Computed values

When Sn7TeBr12 [R-3] is calculated with r2SCAN+rVV10, the computed lowest direct energy gap with spin–orbit effects is 1.85 eV.
When LiTlBr4 [I-4] is calculated with r2SCAN+rVV10, the computed lowest direct energy gap with spin–orbit effects is 1.95 eV.
When NaMg2IO6 [Pnnm] is calculated with DFT (r2SCAN), the computed lowest direct energy gap with spin–orbit effects is 3.32 eV.
We ran r2SCAN+rVV10 on K2BiScTe4 [P2/m] and found that its computed lowest direct energy gap with spin–orbit effects is 1.17 eV.
When CsK2InBi2 [Ibam] is calculated with r2SCAN+rVV10, the computed lowest direct energy gap with spin–orbit effects is 0.07 eV.
When K3Tl2AcO6 [C2/m] is calculated with DFT (r2SCAN), the computed lowest direct energy gap with spin–orbit effects is 1.44 eV.
When ordered WTe1.5Se0.5 [P-6m2] is calculated with r2SCAN+rVV10, the computed lowest direct energy gap with spin–orbit effects is 0.14 eV.
When Cs6PbI8 [R-3] is calculated with r2SCAN+rVV10, the computed lowest direct energy gap with spin–orbit effects is 2.98 eV.